First-principles data

- Fm-3m Ag(111)/R-3c TeO3(01-12), fit 4: r2SCAN+rVV10 with HSE06 band edges (remark: this method failed a lab check: a barrier's change between two metals on one substrate) electron barrier 0.984 eV, hole barrier 2.16 eV
- Tl on top of GaAs(110): r2SCAN with HSE06 band edges (remark: this method failed a lab check: a barrier's change between two contacts on one III–V crystal; this method failed a lab check: a barrier's change between two nitrides or other such compounds on Si or Ge) electron barrier 0.857 eV, hole barrier 0.368 eV